[GGA-PBEsol] 8-formula-unit SrTiO3 perovskite supercell with 4 Ba substituted for Sr and 4 Hf for Ti, one quasi-random cell, stress-free, space group Cc, pseudocubic axes a ≤ b ≤ c (remark: not checked against measurements; omits the quantum motion that keeps real SrTiO3 non-polar; includes local shifts around the defects): mean polar displacement Δ_Ti along a = 0.069 Å, mean polar off-centring of titanium along the b axis = 0.097 Å, mean polar displacement Δ_Ti along c = 0.097 Å, P_ion (formal charges) = 13.2 μC/cm²
[BEEF-vdW on rescaled rev-vdW-DF2 geometries] one Cu-for-Al substitution 2.9 Å deep in NiAl(100) with Al termination (remark: the same calculation in rev-vdW-DF2 missed its lab check on pure metals; the clean slab may be magnetic): Cu-for-Al substitution energy vs. solid copper and aluminum = 0.88 eV
[harmonic transition-state theory on optB88-vdW//rev-vdW-DF2] the reaction NiCp(NO)* → Ni(cyclo[CCHCHCHCH])(NO)* + H* on Si-terminated NiSi2(111) precovered with 2.6 N(CH3)2 per nm², 1.15 nm² cell (remark: the same calculation in rev-vdW-DF2 missed its lab check on clean surfaces' barriers; the barrier may be too low, as DFT didn't follow the whole path; may be too fast, as any rise to the separated fragments isn't counted): log10 k_fwd (s⁻¹) at 200 °C = -1.7, log10 k_fwd (s⁻¹) at 300 °C = 0.8, log10 k_fwd (s⁻¹) at 400 °C = 2.6, log10(s_r) at 300 °C, with s_r the reactive sticking coefficient without blocking by the layer = -3.9
[r²SCAN+rVV10] pristine amorphous Al2O3 surface, ligand transfer O* + COCl2 → O-COCl* + Cl*, which hands Cl to a top Al atom (originally bonded to 3 O), 1.11 nm² cell (remark: one patch of a glass that a learned potential made; the saddle covers only a later part of the step): TS Bader partial charge on the reacting O atom = -1.43 e, TS Bader partial charge on the reacting Al atom = 2.57 e, TS Bader partial charge on the reacting C atom = 1.70 e, TS Bader partial charge on the reacting Cl atom = -0.59 e
[DD-r²SCAN] α-quartz SiO2 (P3_221), V_O–V_O, net spin 0 μB at charge 0 and 1 μB at charge -1, in a metastable form at charge 0 (remark: such values missed their lab check): E(q = 0, R_eq of q = -1) − E(q = 0, R_eq of q = 0) = 1.38 eV, HR factor, q = 0, starting at the q = -1 geometry = 48, energy of the effective phonon mode at charge 0, 1D configuration coordinate for the 0/-1 transition = 23 meV, E(q = -1, R_eq of q = 0) − E(q = -1, R_eq of q = -1) = 1.47 eV, HR factor, q = -1, starting at the q = 0 geometry = 48, energy of the effective phonon mode at charge -1, 1D configuration coordinate for the 0/-1 transition = 25 meV
[HSE] Al adatom on free-standing monolayer SnS (puckered) (remark: not checked against measurements): formation enthalpy of the neutral defect with respect to fcc Al = 1.84 eV
[HSE06 + one-dimensional multiphonon theory] zincblende GaP, Re_Ga center, net spin 1 μB at charge +1 and 0 μB at charge 0 (remark: from an extrapolated curve; other routes probably dominate; such values missed their lab check badly, and real capture can be far faster): direct non-radiative multiphonon capture cross-section for holes at 300 K, defect initially in charge state 0 = 3.9e-20 cm², direct non-radiative multiphonon capture cross-section for holes at 150 K, defect initially in charge state 0 = 1.2e-20 cm², direct non-radiative multiphonon capture cross-section for holes at 450 K, defect initially in charge state 0 = 1e-19 cm², hole capture coefficient C_p at 300 K by direct multiphonon capture, initial charge state 0 = 5.5e-13 cm³/s, thermal activation energy of σ_p near 300 K, hole capture by the defect in charge state 0 = 0.06 eV
[RPBE on r²SCAN geometries] Hf on W's site in amorphous Ni55W45, mean over sites (remark: the same calculation in r2SCAN missed its lab check; a learned potential made the glass; only 1 site gave a value; sites were chosen for an easy hop of the host's atom): vacancy-hop activation energy relative to W self-diffusion (migration barrier difference minus binding energy) = -0.86 eV
[r²SCAN+rVV10//rev-vdW-DF2] splitting of surface-bound Si2H6 into 2 surface-bound SiH3 fragments on ruthenium(0001) with a pre-existing fluorine coverage of 11.8 atoms per nm², 1.02 nm² cell (remark: not checked against measurements; it may split as it lands; an adsorbed state may be short-lived): ΔE_rxn (species adsorbed separately) = -0.75 eV
[HSE] baddeleyite-type HfO2, N_O–N_O, on the O site with 4 Hf neighbours at a mean 2.20 Å and the O site with 4 Hf neighbours at a mean 2.20 Å, net spin 1 μB at charge -1 and 0 μB at charge -2, in a metastable form at charge -2 (remark: one charge is never the lowest (negative U); the pair isn't bound at some charges): generalized coordinate change ΔQ, charge states -1/-2 = 2.86 amu^½ Å, largest shift in atomic position between the relaxed -1 and -2 charge states = 0.11 Å
[r²SCAN on HSE06 geometries] monoclinic ZrO2 (P2_1/c), Cl_O–F_O, charge -1, spin 1/2, on the O site with 3 Zr at a mean 2.09 Å and the O site with 3 Zr at a mean 2.09 Å, about C1 symmetry, nucleus: Zr with 7 O at 2.06 to 2.29 Å, 3.26 Å from the atom with the most spin (remark: not checked against measurements; this charge is never the stable one): ⁹¹Zr quadrupole coupling constant C_Q = -20.7 MHz
[r²SCAN+rVV10] dicobalt hexacarbonyl tert-butylacetylene adsorbed on bare Si0.5Ge0.5(100), with buckled dimers (p(2×2)), coverage 0.41 per nm², intact (remark: partly dissociated, with a bond stretched by over 18%; one random arrangement of the alloy): shortest bond length between an Co atom of the adsorbate and an Ge atom of the surface = 2.43 Å, shortest bond length between an C atom of the adsorbate and an Si atom of the surface = 1.92 Å, largest Δr(Co–Co) upon adsorption = 1.311 Å, largest Δd(Co-C) on adsorption = 1.279 Å, largest Δr(C–C) upon adsorption = 0.062 Å